{"compound": "Ba6Mg5Ag", "space_group": "Cmmm", "method": "PBEsol", "remark": "without LO-TO splitting", "top optical phonon [cm⁻¹]": 164}
{"compound": "Sc3Rh2PdGa3", "space_group": "P31m", "system": "neutral Ga on the Rh site, 27 atoms/cell", "method": "r2SCAN", "density of states within about 0.4 eV of the Fermi level [states/eV per atom]": 0.578}
{"compound": "MnRh2Ga(1 1 0) surface", "space_group": "Fm-3m", "system": "film thickness 4.2 Å", "method": "HSE06", "calculated band gap [eV]": 0.00}
{"compound": "La3Al3Ga", "space_group": "Imm2", "method": "r2SCAN", "transverse speed of sound in a polycrystal [km/s]": 2.476, "elastic Debye temperature [K]": 270.6}
{"compound": "B20 RuSi", "system": "Ru-site Ti, 1-in-16 replacement", "method": "SCAN+rVV10", "remark": "doubtful: the moment doesn't fit the electron count, so bands are partly filled on this k-mesh", "net spin moment of the cell [μB]": 1.408, "largest spin moment on one atom [μB]": 0.259}
{"compound": "Cd4ZnTe5(0 1 0) surface", "space_group": "Cm", "system": "film thickness 9.0 Å", "method": "PET-MAD-S 1.6 (machine-learned potential)", "surface energy [J/m²]": 0.28}
{"compound": "Pt4CuGa", "space_group": "C2/m", "method": "HSE06", "density of states within about 0.2 eV of the Fermi level [states/eV per atom]": 0.334}
{"compound": "CsK2Au2", "system": "(100) thin film, approximately 10 Å thick, indexed in the ordered unit cell, with Na on the outermost K sites", "method": "N12", "work function [eV]": 2.21}
{"compound": "Au3Cu5", "space_group": "Cmmm", "system": "neutral Cu on the Au site (next to 4 Au and 8 Cu), 32 atoms/cell", "method": "r2SCAN+SOC", "density of states within about 0.4 eV of the Fermi level [states/eV per atom]": 0.273}
{"compound": "Ca5Zn4Ge", "space_group": "P4/mmm", "method": "PBEsol", "density of states within about 0.2 eV of the Fermi level [states/eV per atom]": 0.652}
{"compound": "Ti2MoPd", "space_group": "P4/mmm", "system": "Mo-site Re, 1-in-8 replacement", "method": "HSE06", "density of states within about 0.4 eV of the Fermi level [states/eV per atom]": 0.477}
{"compound": "HfAgCuIn", "space_group": "F-43m", "method": "PBEsol", "volume [Å³ per atom]": 17.2}
{"compound": "InGaSSe", "space_group": "R3m", "system": "Cd substituting for Ga (next to 1 In and 3 Se), 1 in 8", "method": "r2SCAN+D3(BJ)-ATM", "calculated widest gap near the Fermi level [eV]": 0.590, "calculated gap between filled and empty levels [eV]": 0.000}
{"compound": "Mn2Fe5Co(1 0 0) surface", "space_group": "I4mm", "system": "film thickness 7.9 Å", "method": "r2SCAN", "remark": "doubtful", "surface energy [J/m²]": 2.14}
{"compound": "CaMg2La", "space_group": "Fm-3m", "system": "neutral vacancy on the Ca sublattice, 32 atoms/cell", "method": "r2SCAN", "density of states within about 0.4 eV of the Fermi level [states/eV per atom]": 0.850}
{"compound": "Ni5Co6", "space_group": "C2/m", "method": "r2SCAN", "remark": "doubtful: it includes the strain energy of another functional's geometry", "energy of formation [eV per atom]": -0.01}